First-principles data

Compound & Symmetry & Method & Remark & E_f [eV/atom] \\
\hline
CsRbNp2Cu2S6 & Amm2 & DFT (PBEsol) & - & -1.1 \\
monoclinic ordered Bi3Te3.5S0.5 & Cm, monoclinic & rev-vdW-DF2 & - & -0.2 \\
tetragonal PtAuSn4 & P4/mmm, tetragonal & N12 & doubtful: it includes the strain energy of another functional's geometry & -0.3 \\
monoclinic Mn2CoS3O3 & Cm, monoclinic & rVV10 & - & -1.0 \\
hexagonal Mg3Y3IrZn2 & P-62m, hexagonal & HSE06 hybrid DFT & doubtful: it includes the strain energy of another functional's geometry & -0.4 \\
monoclinic ZrSn2S2Se4 & Cm, monoclinic & vdW-DF2 & doubtful: it includes the strain energy of another functional's geometry & -0.6 \\
trigonal La4Au2Ag3 & P-3m1, trigonal & r2SCAN meta-GGA & - & -0.5 \\
TiCu2Ga & Fm-3m & HSE06 hybrid DFT & doubtful: it includes the strain energy of another functional's geometry & -0.3 \\
orthorhombic Ti7VSi8 & Pmmm, orthorhombic & r2SCAN+SOC & - & -0.5 \\
SrBiO2Cl & P21/m & DFT (PBEsol) & - & -2.1 \\
hexagonal ordered Mg2PtIn0.5Al0.5 & P-6m2, hexagonal & r2SCAN meta-GGA & - & -0.7 \\
triclinic PtCu2Ni4 & P-1, triclinic & HSE06 hybrid DFT & doubtful: it includes the strain energy of another functional's geometry & -0.1 \\
monoclinic ordered Al0.5Ga0.5Te & Cm, monoclinic & r2SCAN+rVV10 & - & -0.4 \\
rhombohedral Ba4HfSnRu2O12 & R-3m, rhombohedral & r2SCAN meta-GGA & - & -2.5 \\
LaYCu2 & Fm-3m & r2SCAN meta-GGA & - & -0.2 \\
YAgTeS & Cmm2 & WC & doubtful: it includes the strain energy of another functional's geometry & -1.1 \\
orthorhombic La4RuCuAu2 & Pmm2, orthorhombic & r2SCAN+SOC & - & -0.6 \\
Ra2Bi3SbO12 & C2 & DFT (PBEsol) & doubtful: the cell isn't fully relaxed & -1.6 \\
MgCu2In2S5 & Cm & r2SCAN meta-GGA & - & -0.8 \\
NiCu3Ag3Zn & Amm2 & r2SCAN meta-GGA & - & 0.1 \\
AuSnInSe3 & Cmcm & r2SCAN meta-GGA & - & -0.4 \\
SrIn5 & Cmmm & r2SCAN+SOC & doubtful: it includes the strain energy of another functional's geometry & -0.3 \\
orthorhombic MgHg2S3 & Imm2, orthorhombic & optB86b-vdW & doubtful: it includes the strain energy of another functional's geometry & -0.6 \\
monoclinic ordered BaSrZn0.5Hg0.5Bi2 & Cm, monoclinic & r2SCAN meta-GGA & - & -0.9 \\